Calculations on a freestanding sheet of ordered W0.5Mo0.5Te2 in No. 35 (3-layer stack) with r2SCAN+rVV10 (remark: doubtful) yield a conduction-band effective mass of 0.42 m_0.
With HSE06+D3(BJ), we obtain for ClHOTh in No. 166 a conduction-band effective mass of 2.61 m_0.
Calculations on a sheet of HfZrS2Se2 in Pm (1 layer) with optB88-vdW (remark: doubtful) yield a conduction-band effective mass of 0.44 m_0.
Calculations on Ca3Se4Sn in No. 221 with vdW-DF3-opt2 (remark: doubtful: the gap is so narrow that the bands may be inverted) yield a conduction-band effective mass of 0.07 m_0.